First-principles data

Task: estimate the vdW-DF-cx result for Zr₂C (dizirconium carbide) (No. 166).
Answer: volumetric mass density 6.39 g cm⁻³, energy relative to competing phases 18 meV per atom and N(EF) 0.51 per eV per atom

Task: estimate the r²SCAN result for AgZn2InS4 (Pmn21).
Answer: volumetric mass density 4.56 g cm⁻³, energy relative to competing phases 14 meV per atom and atomization energy per atom 3.25 eV/atom

Q: What does r²SCAN give for Y3Ni2Ga7 (Cmmm)?
A: The volumetric mass density is 6.61 g cm⁻³, the energy relative to competing phases is 25 meV per atom, the atomization energy per atom is 4.13 eV/atom and the N(EF) is 0.44 per eV per atom.

Task: estimate the optB86b-vdW result for SiNCl (No. 29).
Answer: volumetric mass density 2.43 g cm⁻³ and energy relative to competing phases -11 meV per atom

Task: estimate the r²SCAN result for ThOs₄B₄ (No. 86).
Answer: volumetric mass density 14.91 g cm⁻³, energy relative to competing phases -47 meV per atom, atomization energy per atom 7.50 eV/atom and N(EF) 0.05 per eV per atom

Task: estimate the r²SCAN result for TiW2Re (F-43m).
Answer: volumetric mass density 16.20 g cm⁻³, energy relative to competing phases 36 meV per atom, atomization energy per atom 7.28 eV/atom and N(EF) 0.43 per eV per atom

Q: What does r²SCAN give for Y₃IrGa₃ (No. 12)?
A: The volumetric mass density is 7.23 g cm⁻³, the energy relative to competing phases is 12 meV per atom, the atomization energy per atom is 4.83 eV/atom and the N(EF) is 0.39 per eV per atom.

Task: estimate the r²SCAN result for V₂NiAs₃ (No. 12).
Answer: volumetric mass density 6.90 g cm⁻³, energy relative to competing phases 24 meV per atom, atomization energy per atom 4.28 eV/atom and N(EF) 0.48 per eV per atom

Q: What does r²SCAN give for CaCd₄O₅ (No. 87)?
A: The volumetric mass density is 7.20 g cm⁻³, the energy relative to competing phases is -1 meV per atom and the atomization energy per atom is 3.72 eV/atom.

Task: estimate the r²SCAN result for TiMn (No. 221) (ISPIN = 1).
Answer: volumetric mass density 6.58 g cm⁻³, atomization energy per atom 3.99 eV/atom and N(EF) 0.957 per eV per atom

Q: What does r²SCAN give for L10 MnRh?
A: The volumetric mass density is 9.37 g cm⁻³, the energy relative to competing phases is -92 meV per atom, the atomization energy per atom is 4.74 eV/atom and the N(EF) is 0.67 per eV per atom.

Task: estimate the r2SCAN+U result for BaY₂CoO₅ (No. 44).
Answer: volumetric mass density 6.05 g cm⁻³

Task: estimate the r2SCAN+rVV10 result for SnTe2 (P-3m1).
Answer: volumetric mass density 6.42 g cm⁻³, energy relative to competing phases 50 meV per atom, atomization energy per atom 2.97 eV/atom and N(EF) 0.32 per eV per atom

Q: What does r²SCAN give for RhZn₇ (No. 225)?
A: The volumetric mass density is 8.49 g cm⁻³, the energy relative to competing phases is 45 meV per atom, the atomization energy per atom is 2.15 eV/atom and the N(EF) is 0.31 per eV per atom.

Q: What does r²SCAN give for NaBa6 (P-1)?
A: The volumetric mass density is 3.16 g cm⁻³, the energy relative to competing phases is 20 meV per atom, the atomization energy per atom is 1.90 eV/atom and the N(EF) is 0.82 per eV per atom.

As measured, Al2SiO5 (Pnnm) has a density of 3.2 g/cm³ (andalusite, approximate).
Task: estimate the r²SCAN result for andalusite (Al₂SiO₅).
Answer: volumetric mass density 3.15 g cm⁻³, energy relative to competing phases -4 meV per atom and atomization energy per atom 6.46 eV/atom

Q: What does GGA-PBEsol give for Cs₈NaAu₆ (No. 148)?
A: The volumetric mass density is 6.09 g cm⁻³, the energy relative to competing phases is 52 meV per atom and the N(EF) is 0.45 per eV per atom.

In the lab, VSi2 (P6422) shows a density of 4.7 g/cm³ (hexagonal).
Task: estimate the r²SCAN result for C40 VSi2 (P6422).
Answer: volumetric mass density 4.75 g cm⁻³, energy relative to competing phases -115 meV per atom, atomization energy per atom 5.13 eV/atom and N(EF) 0.52 per eV per atom

Task: estimate the r²SCAN result for Y₅Ga₃ (No. 193).
Answer: volumetric mass density 5.12 g cm⁻³, energy relative to competing phases 30 meV per atom, atomization energy per atom 4.22 eV/atom and N(EF) 0.89 per eV per atom

Task: estimate the r²SCAN result for K₃Tl₃Bi₂ (No. 63).
Answer: volumetric mass density 5.83 g cm⁻³, energy relative to competing phases 15 meV per atom and atomization energy per atom 2.00 eV/atom

Q: What does r²SCAN give for Ca₂NiSi (No. 164) (ISPIN = 1)?
A: The volumetric mass density is 2.96 g cm⁻³, the atomization energy per atom is 3.82 eV/atom and the N(EF) is 0.423 per eV per atom.

Q: What does r2SCAN+rVV10 give for Ba₃Bi₂TeO₉ (No. 165)?
A: The volumetric mass density is 7.49 g cm⁻³, the energy relative to competing phases is -8 meV per atom and the atomization energy per atom is 4.84 eV/atom.

Task: estimate the r2SCAN+U result for VMo₂O₆ (No. 136).
Answer: volumetric mass density 5.70 g cm⁻³, energy relative to competing phases 14 meV per atom and N(EF) 0.20 per eV per atom

Measurements on CdP2 (Pna21) find a density of 4.19 g/cm³ (α, single crystal, directly measured density).
Task: estimate the r²SCAN result for CdP2 (Pna21).
Answer: volumetric mass density 4.13 g cm⁻³, energy relative to competing phases -45 meV per atom and atomization energy per atom 2.82 eV/atom